First-principles data

r2SCAN meta-GGA run on F1 K2 N2 in C2/m finished: computed Eg = 0.00 eV